Q: What does DFT-PBE give for S substituting for P (site 2 of 6) in AlBP2 [Pm] (1 in 12)?
A: The lattice parameter along the a axis is 6.148 angstrom, the cell length b is 3.606 angstrom, the lattice constant c is 8.818 angstrom, the ⟨d⟩ from the doped site to its 4 NNs is 2.376 angstrom and the atomic volume change ΔΩ/Ω$_{0}$ is 1.097 %.

Q: What does DFT-PBE give for the Ti-Nb-Co compound TiNbCo$_{4}$ [F$\bar{4}$3m, No. 216]?
A: The lattice parameter along the a axis is 6.682 angstrom.

Q: What does PBE+D3(BJ) give for a phosphorus dopant on a sulfur site (P$_\text{S}$) in MoSSe [P$\bar{6}$m2, No. 187] (1 of 8 replaced)?
A: The lattice parameter along the a axis is 3.223 angstrom, the lattice constant c is 12.14 angstrom, the ⟨d⟩ from the doped site to its 3 NNs is 2.427 angstrom and the atomic volume change ΔΩ/Ω$_{0}$ is -1.209 %.

Task: estimate the DFT-PBE result for a chlorine dopant on a nitrogen site (Cl$_\text{N}$) in Hf$_{2}$CN [P4/mmm, No. 123] (1 of 8 replaced).
Answer: lattice parameter along the a axis 3.287 angstrom, lattice constant c 4.635 angstrom, ⟨d⟩ from the doped site to its 6 NNs 2.529 angstrom and atomic volume change ΔΩ/Ω$_{0}$ 3.044 %

Task: estimate the DFT (r2SCAN) result for Ga$_{2}$In$_{3}$As$_{3}$Sb$_{2}$ [Cm, No. 8].
Answer: lattice parameter along the a axis 7.498 angstrom, cell length b 4.329 angstrom and lattice constant c 17.90 angstrom

Task: estimate the DFT-PBE result for a selenium dopant on an antimony site (Se$_\text{Sb}$) (site 2 of 7) in In$_{2}$Ga$_{4}$AlSb$_{7}$ (indium gallium aluminum antimonide) [R3m, No. 160] (with 4.76% selenium).
Answer: lattice parameter along the a axis 4.497 angstrom, lattice constant c 76.38 angstrom, ⟨d⟩ from the doped site to its 4 NNs 2.725 angstrom and atomic volume change ΔΩ/Ω$_{0}$ -0.064 %

Task: estimate the DFT-PBE result for Al substituting for Zn in ZnSnPAs [Pmm2] (1 in 8).
Answer: lattice parameter along the a axis 4.180 angstrom, cell length b 4.123 angstrom, lattice constant c 5.791 angstrom, ⟨d⟩ from the doped site to its 4 NNs 2.453 angstrom and atomic volume change ΔΩ/Ω$_{0}$ 0.936 %

Q: What does DFT-PBE give for an yttrium dopant on a calcium site (Y$_\text{Ca}$) in Ca-Mg-Hf compound CaMg$_{4}$Hf [P$\bar{6}$m2, No. 187] (with 16.7% yttrium)?
A: The lattice parameter along the a axis is 5.958 angstrom, the lattice constant c is 9.581 angstrom, the ⟨d⟩ from the doped site to its 16 NNs is 3.497 angstrom and the atomic volume change ΔΩ/Ω$_{0}$ is -0.475 %.

Task: estimate the DFT-PBE result for a cadmium dopant on an yttrium site (Cd$_\text{Y}$) (site 2 of 2) in Y$_{2}$LuScO$_{6}$ (yttrium lutetium scandium oxide) [R3, No. 146] (1 of 8 replaced).
Answer: lattice parameter along the a axis 5.657 angstrom, lattice constant c 14.78 angstrom, ⟨d⟩ from the doped site to its 6 NNs 2.364 angstrom and atomic volume change ΔΩ/Ω$_{0}$ 0.049 %

Task: estimate the r²SCAN+D3(BJ) result for an arsenic dopant on a tellurium site (As$_\text{Te}$) in Sb$_{2}$Se$_{2}$Te [R3m, No. 160] (1 of 7 replaced).
Answer: lattice parameter along the a axis 4.082 angstrom, lattice constant c 29.49 angstrom, ⟨d⟩ from the doped site to its 3 NNs 2.712 angstrom and atomic volume change ΔΩ/Ω$_{0}$ -1.499 %

Task: estimate the PBE+D3(BJ) result for a phosphorus dopant on a selenium site (P$_\text{Se}$) (2-fold site) in Sb$_{2}$Se$_{3}$ (antimony selenide) [Pnma, No. 62] (1 of 24 replaced).
Answer: lattice parameter along the a axis 11.73 angstrom, cell length b 3.961 angstrom, lattice constant c 11.22 angstrom, ⟨d⟩ from the doped site to its 2 NNs 2.615 angstrom and atomic volume change ΔΩ/Ω$_{0}$ -0.931 %

Task: estimate the DFT (r2SCAN) result for the Th-Tl compound ThTl$_{3}$ [Pm$\bar{3}$m, No. 221].
Answer: lattice parameter along the a axis 4.802 angstrom, D$_{calc}$ 12.67 g/cc, mean NN distance 3.396 angstrom and shortest interatomic distance 3.396 angstrom
When it is measured, a = 4.751 Å (L1_2) and the density is 13.11 g/cm³ (L12, 298 K, X-ray powder diffraction).